{"compound": "Cd₅HgSe₃Te₃", "space_group": "P3m1, no. 156", "system": "sulfur at the selenium position (SSe) (site 1 of 3), 1-in-9 replacement", "method": "PBEsol", "energy of substitution [eV]": 0.00}
{"compound": "GeSi₈C", "space_group": "Imm2, no. 44", "system": "phosphorus at the silicon position (PSi) (site 5 of 8), 1-in-40 replacement", "method": "r²SCAN", "near-Fermi-level density of states (DOS, window half-width ≈ 0.4 eV) [states/eV per atom]": 0.126}
{"compound": "Co2Ni", "space_group": "I4/mmm", "system": "(100) surface, 3.7 Å film", "method": "r²SCAN", "surface energy σ [J/m^2]": 2.53}
{"compound": "WMoSi₃C₅", "space_group": "R3m, no. 160", "system": "phosphorus at the carbon position (PC) (next to 1 Mo and 3 Si), 1-in-20 replacement", "method": "r2SCAN+SOC", "energy of substitution [eV]": 0.50}
{"compound": "MgCd2Hg2S5", "space_group": "I-4m2", "system": "Al substituting for Mg, 1 in 5", "method": "HSE06", "calculated maximum bandgap in the neighbourhood of the Fermi energy [eV]": 1.599, "calculated energy gap between occupied and unoccupied states [eV]": 0.000}
{"compound": "La₂AuZnSi₂", "space_group": "P6̄m2, no. 187", "method": "r²SCAN", "formation enthalpy [eV per atom]": -0.82}
{"compound": "In₆PAsSb₄", "space_group": "P1, no. 1", "system": "tellurium at the antimony position (TeSb) (site 3 of 4), 1-in-8 replacement", "method": "SevenNet-l3i5+D3(BJ) (machine-learned potential)", "energy of substitution [eV]": -0.43}
{"compound": "FeAl6Si2", "space_group": "P-62m", "system": "(10-10) surface, 11.5 Å film", "method": "r²SCAN", "mean nearest-neighbour (NN) spacing [angstrom]": 2.457, "distance between the top and bottom atomic planes of the slab [angstrom]": 9.755, "shortest interatomic distance [angstrom]": 2.362}
{"compound": "ordered Hg₀.₄Zn₀.₆Te", "space_group": "Cm, no. 8", "method": "PBEsol", "Debye temperature ΘD from the average sound velocity [K]": 181.2}
{"compound": "ordered Hf₀.₅Ti₁.₅CrSi₂", "space_group": "Amm2, no. 38", "method": "r²SCAN", "remark": "doubtful: the cell and its end members may not have kept one structure", "alloy formation enthalpy from the P4/mbm parent compounds Hf₂CrSi₂ and Ti₂CrSi₂ [meV/atom]": 10.84}
{"compound": "Sr₂Rh₄ZnGa₃", "space_group": "C222, no. 21", "system": "tin at the gallium position (SnGa) (4-fold site), 1-in-9 replacement", "method": "PBEsol", "energy of substitution [eV]": 0.02}
{"compound": "CdLaPd₂", "space_group": "R3̄m, no. 166", "method": "PBEsol", "atomic volume [A^3/atom]": 21.3}
{"compound": "ordered Mg₀.₅Zn₀.₅Se", "space_group": "Pmc2₁, no. 26", "system": "arsenic at the selenium position (AsSe) (site 2 of 2), 1-in-16 replacement", "method": "HSE06", "remark": "doubtful: it includes the strain energy of another functional's geometry", "energy of substitution [eV]": 2.68}
{"compound": "ordered In₀.₆Al₀.₄P₀.₈As₀.₂", "space_group": "C2, no. 5", "method": "r²SCAN", "atomic volume [A^3/atom]": 23.9}
{"compound": "Sc₅RuAl₄", "space_group": "P4/mmm, no. 123", "system": "(110) slab, 9.3 Å slab", "method": "SevenNet-0 (machine-learned potential)", "surface energy σ [J/m^2]": 1.21}
{"compound": "SrNbO₃", "space_group": "R3̄c, no. 167", "system": "neutral niobium vacancy defect (VNb), 40-atom supercell, elemental reference states", "method": "r²SCAN", "E_f [eV]": 1.70}